DFT results

Ba5Bi2OS (P4/mmm) by r2SCAN+rVV10 → electron density-of-states effective mass 0.34 m₀, 300 K effective density of conduction-band states N_C 4.9e+18 per cm³, energy difference between the first and second conduction bands 0.29 eV, hole mass 0.31 m₀, m_h* (DOS) 0.73 m₀, hole effective density of states (Nv) at room temperature 1.6e+19 per cm³
CaPdF6 (R-3m) by r2SCAN → mean atoms-in-molecules (AIM) charge on Ca 1.77 e, mean atoms-in-molecules (AIM) charge on Pd 1.89 e, mean atoms-in-molecules (AIM) charge on F -0.61 e
Cm3PS2 (Immm) by r2SCAN → magnitude of the Cm spin magnetic moment with spin-orbit coupling 6.53 Bohr magnetons
YCo4Ge6 (I-42m) by r2SCAN → plasma frequency 2.73 eV, root mean square (RMS) electron velocity on the Fermi surface 3.33 ×10⁵ m/s, bulk resistivity × electron mean free path 23.2 ×10⁻¹⁶ Ω m², ω_p,min 1.65 eV, maximum plasma frequency 3.13 eV, ρλ product along the best axis 18.1 ×10⁻¹⁶ Ω m²
Sc2RuB6 (Pbam) by r2SCAN → mean atoms-in-molecules (AIM) charge on Sc 1.67 e, mean atoms-in-molecules (AIM) charge on Ru -0.03 e, mean atoms-in-molecules (AIM) charge on B -0.55 e
LiY3Tl4 (R-3m) by r2SCAN → mean atoms-in-molecules (AIM) charge on Li 0.87 e, mean atoms-in-molecules (AIM) charge on Y 1.52 e, mean atoms-in-molecules (AIM) charge on Tl -1.36 e
epsilon-FeSi (P213) by r2SCAN → Fe 3d orbital occupancy per atom 7.1, occupied Fe 3d band centre relative to E_F -2.31 eV, Si 3p orbital occupancy per atom 2.9, occupied Si 3p band centre relative to E_F -5.08 eV
lanthanum monoxide (P6_3/m) by HSE06 → calculated VBM–CBM gap 0.00 eV [experiment: LaO (NaCl type, Fm-3m): band gap = 0 eV (metallic, no gap)]
V3Ru2Pt3 (Immm), 99Ru Mössbauer spectroscopy by r2SCAN → Ru isomer shift relative to Ru metal -0.03 mm/s, e²qQ for Ru -0.10 mm/s, V_zz at the Ru nucleus -1.33 ×10²¹ V/m², electric field gradient asymmetry η at the ruthenium nucleus 0.10
ScHf2Ru3 (P-3m1) by r2SCAN → E_f -0.82 eV/atom
PbCrO4 (Pnma) by r2SCAN → first-neighbor distance r(Cr–O) 1.62 Å, first-neighbor distance r(Pb–O) 2.46 Å
Pt2Cu3Au3 (Immm) by r2SCAN → L* value 84, colour parameter a* -1, yellowness (b*) 6, chroma (C*_ab) 6
MgZn3Al2 (C2/c) by r2SCAN → mean atoms-in-molecules (AIM) charge on Mg 1.55 e, mean atoms-in-molecules (AIM) charge on Zn -0.55 e, mean atoms-in-molecules (AIM) charge on Al 0.05 e
MgMn3Rh3P4 (P-6m2) by r2SCAN → stiffness coefficient c11 265 GPa, stiffness coefficient c12 93.9 GPa, stiffness coefficient c13 92.6 GPa, stiffness coefficient c33 201 GPa, stiffness coefficient c44 65.8 GPa
BaAlSn (P6_3/mmc) by r2SCAN → wavelength of the dip in reflectivity 520 nm, R at the reflectance dip 39 %
Ca5Ag2Al (I4/mcm) by r2SCAN → ε_2 at 0.5 eV excluding the intraband (Drude) term 74, ε_2 at 0.75 eV excluding the intraband (Drude) term 49, ε_2 at 1 eV excluding the intraband (Drude) term 36, ε_2 at 1.25 eV excluding the intraband (Drude) term 27, ε_2 at 1.5 eV excluding the intraband (Drude) term 17, ε_2 at 2 eV excluding the intraband (Drude) term 8.8
Cu3MgScSe4 (P-43m) by r2SCAN → first-neighbor distance r(Sc–Se) 2.50 Å, first-neighbor distance r(Cu–Se) 2.51 Å, first-neighbor distance r(Mg–Se) 2.54 Å
BaAgSi2 (Cmcm) by r2SCAN → DOS at the Fermi level 0.34 per eV per atom
SrLaAl (P6_3/mmc) by r2SCAN → N_4d(E_F) of Sr in states/(eV·Sr atom) 0.12, N_5d(E_F) of La in states/(eV·La atom) 0.32, N_4f(E_F) of La in states/(eV·La atom) 0.028, N_3p(E_F) of Al in states/(eV·Al atom) 0.17
ordered YIn0.75Al0.25 (P4/mmm) by r2SCAN → V/N 25.7 Å³ per atom
C10H20N4O4S (P-1) by r2SCAN+rVV10 shifted to the HSE06 gap → direct absorption edge (α = 1 μm⁻¹) 4.55 eV, calculated absorption edge offset above E_g 0.01 eV, direct absorption edge (α = 10 μm⁻¹) 4.59 eV, coefficient of direct absorption for 589 nm light 0.00 per μm, photovoltaic efficiency limit of a 0.5 μm film from direct optical transitions 0.0 %
LaAu2Sn2 (P2_1/m) by r2SCAN → N_5d(E_F) of La in states/(eV·La atom) 0.57, N_4f(E_F) of La in states/(eV·La atom) 0.13, N_5d(E_F) of Au in states/(eV·Au atom) 0.091, N_5s(E_F) of Sn in states/(eV·Sn atom) 0.040, N_5p(E_F) of Sn in states/(eV·Sn atom) 0.36
Ba2YAlO5 (P2_1/c) by r2SCAN → O 2p orbital occupancy per atom 5.2, band center ε_2p − E_VBM of occupied O states -1.35 eV
Ba7Ga4Sb9 (Pmmn) by r2SCAN+rVV10 → E_f -0.97 eV/atom